Calculated properties

crystal, space group, system, theory, magnetic moment of Ge (at the transition state) [μB], relaxation volume (at the transition state) [Å³], shortest Ge-Hf distance (at the transition state) [Å]
Hf, P63/mmc, "Ge migration by the vacancy mechanism, on Hf's site, paired with a vacancy of Hf", DFT-r2SCAN, 0, -11.8, 2.72